DFT results

According to r2SCAN, ScHf3Sn2C2 (P3m1) has a PDOS(E<sub>F</sub>) of scandium 3d orbitals per eV per atom of Sc of 0.41, a PDOS(E<sub>F</sub>) of hafnium 5d orbitals per eV per atom of Hf of 0.50, a PDOS(E<sub>F</sub>) of tin 5s orbitals per eV per atom of Sn of 0.022, a PDOS(E<sub>F</sub>) of tin 5p orbitals per eV per atom of Sn of 0.21 and a PDOS(E<sub>F</sub>) of carbon 2p orbitals per eV per atom of C of 0.057.

According to r2SCAN, Sr<sub>2</sub>Bi<sub>2</sub>Ti<sub>2</sub>OF<sub>2</sub> (I4/mmm) has a max. atomic-sphere spin moment m<sub>s</sub> of 0.56 Bohr magnetons and a ΔE (lowest non-altermagnetic order minus lowest altermagnetic order) of -30 meV per magnetic atom.

At the r2SCAN level, Ba<sub>3</sub>Pt<sub>4</sub>As<sub>4</sub> (Immm) shows a worst-axis ρ<sub>0λ</sub> of 62.7 ×10⁻¹⁶ Ω m².

According to r²SCAN+rVV10, KSrHgBi (F-43m) has a CBM effective mass of 0.23 m0.

According to r2SCAN, Ba2La2MgTi3O12 (P-3) has an effective mass of electrons in the (001) plane of 1.2 m0.

According to r2SCAN, Y<sub>2</sub>Co<sub>5</sub>Zn<sub>5</sub> (Pmmm) has a first-neighbor distance r(Co–Co) of 2.47 Å, a nearest-neighbour Co–Zn distance of 2.48 Å, a first-neighbor distance r(Zn–Zn) of 2.59 Å and a nearest-neighbour Y–Zn distance of 2.85 Å.

At the r²SCAN+rVV10 level, TlIn2UCl8 (P2/m) shows a calculated band gap of 0.6 eV.

According to r²SCAN+rVV10, NiGa<sub>2</sub>Se<sub>4</sub> (P-3m1) has a magnetization M of 0.0 μ_B/atom.

At the r2SCAN level, BaPd<sub>4</sub>As<sub>2</sub> (Cmmm) shows an electronic density of states at the Fermi level N(E<sub>F</sub>) of 0.52 per eV per atom.

According to r2SCAN, ErMoO<sub>4</sub>Br (P-1) has an energy separation between the two highest valence bands of 0.51 eV.

According to r²SCAN+U shifted to the HSE06 gap, AgMn<sub>6</sub>(P<sub>3</sub>O<sub>10</sub>)(P<sub>2</sub>O<sub>7</sub>)<sub>2</sub> (P2<sub>1</sub>/m) has a refractive index n (λ → ∞) of 1.69, an electronic part of the relative permittivity (ε<sub>el</sub>) of 2.85, an index of refraction at 589 nm of 1.70, a long-wavelength Δn of 0.016, a birefringence at 589 nm of 0.017 and an Abbe number of 64.

At the r²SCAN+U shifted to the HSE06 gap level, CoMnCrO<sub>4</sub> (Imma) shows an a-axis refractive index at 589 nm of 2.40, a refractive index n<sub>b</sub> at 589 nm of 2.42 and a refractive index along the c axis at 589 nm of 2.39.

At the r2SCAN level, Y<sub>2</sub>Ru<sub>3</sub> (Cmce) shows an unscreened free-carrier plasma energy ħω_p of 2.76 eV, a minimum Drude plasma frequency over polarization directions of 1.09 eV, a first (lowest) plasmon energy of 9.82 eV, a total solar absorptance of an opaque surface of 39 %, a daylight transmittance of a 10 nm film of 18 % and a hyperbolic window width of 0.00 eV.

According to r²SCAN+rVV10, Ba<sub>2</sub>SbTeSe<sub>5</sub> (Cmc2<sub>1</sub>) has a density of states at the Fermi level with spin-orbit coupling of 0.11 per eV per atom.

According to r²SCAN+U+rVV10, Rb3LiCo2Br8 (P-3m1) has a CBM effective mass of 29.00 m0.

According to r2SCAN, FePd<sub>4</sub>Pt<sub>3</sub> (Pmmn) has a Fe 3d orbital occupancy per atom of 6.4, a barycentre of the filled part of the Fe 3d band referenced to the Fermi energy of -3.87 eV, a Pd 4d orbital occupancy per atom of 9.3, a barycentre of the filled part of the Pd 4d band referenced to the Fermi energy of -2.67 eV, a Pt 5d orbital occupancy per atom of 9.0 and a barycentre of the filled part of the Pt 5d band referenced to the Fermi energy of -3.37 eV.

According to r²SCAN+U, KCeCdBr6 (P-31c) has a cerium site moment of 1.01 Bohr magnetons.

At the HSE06 level, Cs<sub>5</sub>RbAu<sub>2</sub>O (I4mm) shows a calculated band gap of 0.0 eV.

At the r²SCAN+rVV10 level, Fr<sub>2</sub>TmAgCl<sub>6</sub> (Fm-3m) shows a principal component of the electric field gradient at the francium site of 0.00 ×10²¹ V/m², a principal component of the electric field gradient at the silver site of 0.00 ×10²¹ V/m², a principal component of the electric field gradient at the thulium site of 0.00 ×10²¹ V/m², a principal component of the electric field gradient at the chlorine site of 6.19 ×10²¹ V/m², a η<sub>Q</sub>(Cl) of 0.00 and an unsigned quadrupole coupling constant (QCC) of Cl of 12.2 MHz.

At the r2SCAN level, V<sub>5</sub>CrFe<sub>2</sub> (I4/mmm) shows a real part ε<sub>1</sub> of the complex permittivity for 633 nm light of 7.8 and an imaginary part of the relative permittivity at 633 nm of 28.

According to r²SCAN+U, Ba<sub>3</sub>BiFe<sub>2</sub>O<sub>8</sub> (P-3m1) has a compression modulus of 86 GPa.

At the r2SCAN level, V<sub>2</sub>MnCoIr<sub>2</sub>Ga<sub>2</sub> (P-4m2) shows a worst-axis ρ<sub>0λ</sub> of 20.3 ×10⁻¹⁶ Ω m² and a spin polarization of the current of 20 %.

At the r²SCAN+rVV10 level, C<sub>17</sub>H<sub>11</sub>BCl<sub>2</sub>F<sub>2</sub>N<sub>2</sub>O<sub>2</sub> (P-1) shows a nearest-neighbour C–H distance of 1.08 Å, a nearest-neighbour C–O distance of 1.21 Å, a nearest-neighbour C–N distance of 1.34 Å, a nearest-neighbour B–F distance of 1.37 Å, a first-neighbor distance r(C–C) of 1.38 Å and a nearest-neighbour C–Cl distance of 1.69 Å.

At the r2SCAN level, HfCuGe (Pnma) shows a Hf 5d orbital occupancy per atom of 3.2, a barycentre of the filled part of the Hf 5d band referenced to the Fermi energy of -2.63 eV, a Cu 3d orbital occupancy per atom of 9.7, a barycentre of the filled part of the Cu 3d band referenced to the Fermi energy of -3.93 eV, a Ge 4s orbital occupancy per atom of 1.3 and a barycentre of the filled part of the Ge 4s band referenced to the Fermi energy of -9.79 eV.